DFT results

Q: What does optB88-vdW give for CdHgSe2 (space group P3m1) (remark: doubtful: it includes the strain energy of another functional's geometry)?
A: The formation energy from the elements is -0.33 eV atom⁻¹.

Task: estimate the PBEsol result for trigonal PbCdSe2 (lead cadmium selenide) (space group #156) (remark: doubtful).
Answer: reciprocal of the direction-averaged inverse hole effective mass 0.597 m_0

Q: What does revTPSS give for SrCaPb2S6 (space group I-42m) (remark: doubtful)?
A: The density of electronic states g(E) within roughly 0.2 eV on either side of the Fermi level is 0.068 states/eV per atom.

Task: estimate the PBE result for orthorhombic K-Hg compound KHg2 (space group #74) (ε_[100] = +2.4%, uniaxial).
Answer: density of electronic states g(E) within roughly 0.2 eV on either side of the Fermi level 0.523 states/eV per atom, total energy per atom referenced to zero strain 0.710 meV per atom and uniaxial stress (tension positive) 0.265 GPa